Computed values

Compound & Symmetry & System & Theory & Remark & Result \\
\hline
rutile GeO$_{2}$ & P4$_{2}$/mnm & Na-for-Ge substitution & DD-RSH-CAM & - & emission width at 300 K (electron capture at charge -2) 0.80 eV \\
wurtzite ZnO & P63mc & P on O's site & hybrid DFT (HSE06) & not checked against measurements & emission width at 300 K (hole capture at charge -1) 0.47 eV \\